r2SCAN+rVV10 run on bare Ge(100) slab with p(2×2) dimer buckling, Cl atom (bonded to Ge of the surface) of the adsorbed product of the step HfCl4 → HfCl3* + Cl*, at a coverage of 0.78/nm² (remark: the product may have lower forms) finished: bond length Cl-Ge (to the surface) = 2.20 Å, height above the adsorbate-free surface's top heavy atom = 1.5 Å